Computed values

Crystal & Space group & System & Functional & Remark & Result & measured \\
\hline
α-P₃N₅ & #15 & - & r2SCAN meta-GGA & - & formation enthalpy -0.4 eV/atom & P3N5 (phase not stated): formation enthalpy = -71.4 kcal/mol (298 K) \\
Ni2Cu3Au4 & I4/mmm & double counting: fixed, bands: pbesol, kelvin: 600 & PBEsol+DMFT at 600 K with a fixed double counting, paramagnetic & - & paramagnetic DMFT band gap 0.0 eV; DMFT mass enhancement 1/Z 1.78; linear specific-heat coefficient γ (DMFT, per f.u.) 24.6 mJ/(mol K²); maximum single-axis long-lived local moment of the paramagnetic phase from DMFT 0.32 μB; max. local √⟨m_z²⟩ (DMFT) 1.02 μB & - \\
orthorhombic CaLuAgTe₃ & #62 & - & r2SCAN+rVV10 & - & compression modulus 42 GPa & - \\
tetragonal Ti₂Ni₃Bi₃ & #83 & - & r2SCAN+rVV10 & - & theoretical density 9.88 g/cm3; decomposition energy (negative if stable) 123 meV per atom; atomization energy per atom 4.21 eV/atom; electronic density of states at the Fermi level N(EF) 0.43 per eV per atom & - \\
orthorhombic KYGe₂ & #63 & spin-restricted & r2SCAN meta-GGA & - & theoretical density 4.11 g/cm3; atomization energy per atom 3.77 eV/atom; electronic density of states at the Fermi level N(EF) 0.174 per eV per atom & - \\
Ga2HfO5 & Pbam & - & r2SCAN meta-GGA & - & formation enthalpy -2.6 eV/atom & - \\
orthorhombic Zr₂RuO₆ & #60 & - & r2SCAN meta-GGA & - & net spin moment 0.0 μB per atom & - \\
hexagonal CrAs & #194 & (101̄0) facet & r2SCAN meta-GGA & - & work function φ 5.3 eV & - \\
SrAu5Al2As & Pmm2 & - & r2SCAN meta-GGA & - & theoretical density 11.30 g/cm3; decomposition energy (negative if stable) 57 meV per atom; atomization energy per atom 3.73 eV/atom; electronic density of states at the Fermi level N(EF) 0.21 per eV per atom & - \\
monoclinic Na₂Cu₃O₄ & #12 & - & HSE06 hybrid DFT & - & V/N 11 A^3/atom & - \\
orthorhombic Ba₂NiAlN₃ & #61 & - & r2SCAN meta-GGA & - & net spin moment 0.0 μB per atom & - \\
monoclinic PdRu₂O₄ & #6 & - & r2SCAN meta-GGA & - & V/N 11 A^3/atom & - \\
tetragonal SrZnS₂ & #127 & - & r2SCAN meta-GGA & - & V/N 24 A^3/atom & - \\
triclinic CrBF₆ & #2 & - & r2SCAN+U & - & formation enthalpy -3.0 eV/atom & - \\
rhombohedral TaRe₂C₂ & #166 & (011̄2) facet & r2SCAN meta-GGA & - & surface energy per unit area 3.2 J/m² & - \\
orthorhombic LiScGeS₄ & #62 & - & G₀W₀@r2SCAN, before the exciton & - & computed Eg (G0W0, no excitonic correction) 3.29 eV & - \\
orthorhombic HfAl₃Si & #59 & - & r2SCAN meta-GGA & - & V/N 17 A^3/atom & - \\
tetragonal Li₁₄ZnSn & #123 & - & r2SCAN meta-GGA & - & net spin moment 0.0 μB per atom & - \\
CuMoO4-III & P-1 & - & r2SCAN+U & - & compression modulus 110 GPa & bulk modulus = 67 GPa (α, second-order Birch-Murnaghan fit, B' fixed at 4, high-pressure powder XRD) \\
tetragonal BaAg₂MnO₆ & #129 & - & r2SCAN meta-GGA & the magnetic order is undecided & maximum local magnetic moment 1.27 μB; magnetization 0.11 T; modulus of the electron spin polarization P(EF) 57 %; ferromagnetic stabilization energy relative to the lowest competing magnetic order 1 meV per magnetic atom & - \\
monoclinic SrCrCoPdP₃ & #12 & - & r2SCAN meta-GGA & - & formation enthalpy -0.7 eV/atom & - \\
trigonal Li₂Be₂MnAl₂O₇ & #156 & - & r2SCAN+U & - & V/N 8 A^3/atom & - \\
MnPd & P4/mmm & - & r2SCAN meta-GGA & the magnetic order is undecided & net spin moment 0.1 μB per atom & - \\
orthorhombic PtGeTe & #29 & - & G₀W₀@r2SCAN (with r2SCAN's spin-orbit coupling added) & - & computed smallest direct gap from G0W0 with spin-orbit coupling 0.69 eV; computed minimum direct gap minus fundamental gap from G0W0 with spin-orbit coupling 0.29 eV & - \\